Simulation summary

1. a free-standing (010) film of 6 cation layers cut from antipolar orthorhombic (Pbca) ZrO2, indexed on a 10.1 × 5.3 × 5.1 Å cell, with 5 H2O taken up on each face per 51 Å² cell: r2SCAN+rVV10 (remark: not checked against measurements; some molecules are loosely bound and turn easily; sensitive to the arrangement of H; the k-mesh can miss a band edge) ionization energy averaged over both surfaces 6.62 eV, mean of the top- and bottom-surface EAs 2.24 eV, theoretical band-gap energy (counting any surface states) 4.39 eV
2. free-standing (112) slab of tetragonal (P42/nmc) HfO2 with 8 cation layers, Miller indices referred to a 3.6 × 3.6 × 5.2 Å cell, under -1.5% biaxial strain, clean surfaces: r2SCAN+rVV10 (remark: not checked against measurements; it may have no barrier to the lower form; only metastable; the k-mesh can miss a band edge) ionization energy averaged over both surfaces 6.20 eV, mean of the top- and bottom-surface EAs 2.28 eV, theoretical band-gap energy (counting any surface states) 3.92 eV
3. polar o-phase (Pca21) Hf0.5Zr0.5O2 (011) film with 8 layers of metal ions and vacuum on both sides, c as the polar axis, Hf layers alternating with Zr layers, 37 Å² surface cell with 2 H2O added to each side and 1 H⁺ removed from the positive side and placed on the negative side: one-shot HSE06 on r2SCAN+rVV10 orbitals and geometries (remark: not checked against measurements; sensitive to the arrangement of H; the k-mesh can miss a band edge) ionisation energy EI on the P+ side 7.95 eV, ionization energy of the negative polar surface 6.58 eV, depth of the conduction band minimum below the vacuum level of the positive polar face 2.39 eV, P− surface electron affinity 1.03 eV, theoretical band-gap energy (counting any surface states) 5.56 eV